PBEsol run on Hf3Ir2Mn(110) in P4/mmm, #123, slab thickness = 6.9 Å finished: magnetic moment per atom = 0.27 Bohr magnetons per atom
PET-OMat-S (machine-learned potential) run on MgScCrS4 in Imma, Hf substituting for Sc, 1 in 4 finished: ΔE_sub = 0.60 eV